substitution step from [NbO(C$_3$H$_2$O$_4$)(OH)(H$_2$O)$_2$] + C$_3$H$_4$O$_4$ to [NbO(C$_3$H$_2$O$_4$)(C$_3$H$_3$O$_4$)(H$_2$O)$_2$] + H$_2$O in water, ligand, in any protonation state: malonate
functional: PBE0-D3(BJ)/SMD//B3LYP-D4 with 12 explicit outer waters
remark: not checked against measurements, and ωB97M-V/SMD's mean absolute error on binding constants is 2.5 log units
common logarithm of the reaction equilibrium constant at 25 °C: -1.3

Pt(111)/w-Al$_{0.67}$Sc$_{0.33}$N(0001)/Pt(111) capacitor in short circuit, 8 cation planes thick, ordered alloy with zigzag chains of the rarer cation, fcc Pt strained to fit the film, abrupt single-domain model, with Hf in place of all the outermost cations at its top interface, at the top electrode
functional: spin-polarized r2SCAN+rVV10 on geometries relaxed without spin
remark: the same calculation in r2SCAN+rVV10 missed its lab check; includes any change in the interface's bonding
electron barrier change ΔΦ$_n$ upon polarization switching (away from the electrode minus toward it): 1.51 eV